DFT results

| Crystal | Symmetry | System | Functional | Remark | Formation energy [eV] |
|---|---|---|---|---|---|
| Pb5Mg2S4Se3 | R3m, No. 160 | neutral S vacancy (site 3 of 4), 42-atom host supercell, chemical potentials taken from the elemental phases | HSE06 | - | 2.12 |
| Ga6As5Sb | Pmm2, No. 25 | neutral Ga self-interstitial, 24-atom host supercell, chemical potentials taken from the elemental phases | PBEsol | doubtful | 2.04 |
| Mg14NiSn | P-6m2 | neutral C interstitial, 32-atom cell, from the pure elements | LDA | doubtful: it includes the strain energy of another functional's geometry | 1.83 |
| MgCdZnO3 | P2/m | neutral O vacancy (next to 2 Cd and 4 Mg), 24-atom cell, from the pure elements | PBEsol | - | 4.10 |
| Zn4Cd4S7Te | Pm, No. 6 | neutral Zn vacancy (site 2 of 4), 32-atom host supercell, chemical potentials taken from the elemental phases | r2SCAN | - | 3.40 |
| Sr2BiNbO6 | R3 | neutral O vacancy (4-fold site), 30-atom cell, from the pure elements | TPSS | - | 4.52 |
| Mo3VN4 | P-6m2, No. 187 | neutral N vacancy (next to 3 Mo and 3 V), 32-atom host supercell, chemical potentials taken from the elemental phases | PET-OMat-S (machine-learned potential) | - | 2.64 |
| Ga6N5As | Cm, No. 8 | neutral O interstitial defect, 24-atom host supercell, chemical potentials taken from the elemental phases | MACE-MPA-0 (machine-learned potential) | - | -1.08 |
| Cs2Rb2OBr2 | I4/mmm | neutral Cu interstitial, 35-atom cell, from the pure elements | HSE06 | doubtful: it includes the strain energy of another functional's geometry | 2.46 |
| Ti3Zr2C5 | R-3m, No. 166 | neutral Ti-on-Zr antisite, 40-atom host supercell, chemical potentials taken from the elemental phases | HSE06 | doubtful: it includes the strain energy of another functional's geometry | 0.14 |
| Bi3O4Br | P4/mmm, No. 123 | neutral Bi self-interstitial, 32-atom host supercell, chemical potentials taken from the elemental phases | LDA | doubtful: it includes the strain energy of another functional's geometry | 4.28 |
| SnGe7Se8 | Pm, No. 6 | neutral Se vacancy (site 8 of 8), 32-atom host supercell, chemical potentials taken from the elemental phases | r²SCAN+rVV10 | - | 2.54 |
| Cu3Na2FrP2 | R-3m, No. 166 | neutral P-on-Cu antisite, 32-atom host supercell, chemical potentials taken from the elemental phases | PBEsol | - | 1.32 |
| Pt5S4Se6 | P-3m1, No. 164 | neutral Se-on-Pt antisite (site 1 of 3), 45-atom host supercell, chemical potentials taken from the elemental phases | rVV10 | - | 1.49 |
| cesium tetrachloroplatinate (Cs2PtCl4) | P4/mmm, No. 123 | neutral Cs vacancy, 28-atom host supercell, chemical potentials taken from the elemental phases | MS-B86bl | doubtful: it includes the strain energy of another functional's geometry | 4.10 |
| Ga3In4P6As | Cm, No. 8 | neutral In vacancy (site 2 of 4), 42-atom host supercell, chemical potentials taken from the elemental phases | PET-OMat-S (machine-learned potential) | - | 2.48 |
| Ga4Al4P7As | R3m | neutral Al-on-Ga antisite (site 3 of 4), 48-atom cell, from the pure elements | r²SCAN+rVV10 | doubtful: it includes the strain energy of another functional's geometry | -0.45 |
| Zn3MgSe4 | P-43m, No. 215 | neutral Zn vacancy, 32-atom host supercell, chemical potentials taken from the elemental phases | PBEsol | - | 3.48 |
| In8P7As | Pmmm, No. 47 | neutral As-on-In antisite (site 3 of 4), 32-atom host supercell, chemical potentials taken from the elemental phases | r2SCAN | - | 0.70 |
| Ba2Au2Al6Si3 | I4mm | neutral Si vacancy (site 2 of 3), 26-atom cell, from the pure elements | PET-OMAD-S (machine-learned potential) | - | 1.25 |
| TaSi3C4 | Amm2, No. 38 | neutral Li interstitial defect, 32-atom host supercell, chemical potentials taken from the elemental phases | vdW-DF-cx | doubtful: it includes the strain energy of another functional's geometry | 1.42 |
| Zn5S2SeTe2 | R3m, No. 160 | neutral Te vacancy (site 2 of 2), 40-atom host supercell, chemical potentials taken from the elemental phases | MS-PBEl | doubtful: it includes the strain energy of another functional's geometry | 2.70 |
| AlSc2Y | P4/mmm, No. 123 | neutral Al-on-Sc antisite, 32-atom host supercell, chemical potentials taken from the elemental phases | r2SCAN | - | -0.55 |
| MgRbBO3 | P213, No. 198 | neutral Li interstitial defect, 24-atom host supercell, chemical potentials taken from the elemental phases | PBEsol | - | 1.64 |
| ZnV2N | R-3m, No. 166 | neutral N vacancy, 28-atom host supercell, chemical potentials taken from the elemental phases | HSE06 | doubtful: it includes the strain energy of another functional's geometry | 2.59 |
| germanium selenide (GeSe) | Cm, No. 8 | neutral Se vacancy (4-fold site), germanium-rich, 30 atoms/cell | WC | doubtful: it includes the strain energy of another functional's geometry | 1.65 |
| Al6Cu3Sr2 | P31m, No. 157 | neutral N interstitial defect, 33-atom host supercell, chemical potentials taken from the elemental phases | HSE06 | doubtful: it includes the strain energy of another functional's geometry | -0.95 |
| SnCa2Se4 | Cmmm, No. 65 | neutral Se vacancy (4-fold site), 28-atom host supercell, chemical potentials taken from the elemental phases | HSE06 | doubtful: it includes the strain energy of another functional's geometry | 1.49 |
| CdLiRb2F6 | Fm-3m, No. 225 | neutral Rb self-interstitial, 40-atom host supercell, chemical potentials taken from the elemental phases | SevenNet-l3i5 (machine-learned potential) | - | -2.49 |
| MgIn4Ga4 | I4/mmm | neutral In-on-Ga antisite, 27-atom cell, from the pure elements | PBEsol | - | 0.02 |
| TaHfS2Te2 | P3m1, No. 156 | neutral Te vacancy (next to 3 Ta), 24-atom host supercell, chemical potentials taken from the elemental phases | r²SCAN+D3(BJ) | - | 1.66 |
| Zn6InGa8 | R-3 | neutral Zn vacancy, 30-atom cell, from the pure elements | HSE06 | doubtful: it includes the strain energy of another functional's geometry | 0.10 |